First-principles data

At the r²SCAN level, a Ge dangling bond (backed by two Si and one Ge) near the interface of SiO2 on relaxed Si0.25Ge0.75(001) (0.9 Å into the Si0.25Ge0.75 from interface 1, total charge 0, reaction: Ge• + HF → Ge-F + H) (remark: one path at one site in one model; an end point may not be fully relaxed; not checked against measurements) shows an asymptotic reaction energy (separated reactants to separated products) of 0.98 eV.
According to transition-state theory with Eckart tunneling on PW6B95-D3(BJ)//ωB97X-D3(BJ), the protolytic elimination of CH4 from In(CH3)2(NH2) + NH3 to form In(CH3)(NH2)2 in the gas phase (remark: the same calculation in ωB97M-V missed its lab check on rates) has a log10 k at 100 °C (high-pressure limit, k in cm³ molecule⁻¹ s⁻¹) of -26.2, a log10 k at 200 °C (high-pressure limit, k in cm³ molecule⁻¹ s⁻¹) of -23.7, a log10 k at 300 °C (high-pressure limit, k in cm³ molecule⁻¹ s⁻¹) of -22.0 and a log10 k at 400 °C (high-pressure limit, k in cm³ molecule⁻¹ s⁻¹) of -20.6.
At the r²SCAN level, the (H(i)–H(i)) defect complex in cubic yttria [Ia-3] (charge 0, C1 symmetry, local vibrational mode: the 6th highest of 6, a bend or wag of H across its bond to O) (remark: the structure may be metastable in r2SCAN) shows a mode frequency (harmonic) of 772 1/cm and an ω_harm (¹⁶O→¹⁸O, one O at 0.98 Å from defect H) of 771 1/cm.
According to HSE06 on r2SCAN geometries, a Zn atom (bonded to 5 O at 2.03 to 2.15 Å) in amorphous indium gallium zinc oxide with an atomic ratio of In:Ga:Zn = 4:1:1 (pristine, quenched model 7) (remark: such values missed their lab check; a learned potential made the glass) has a C_Q(⁶⁷Zn) of -18.8 MHz.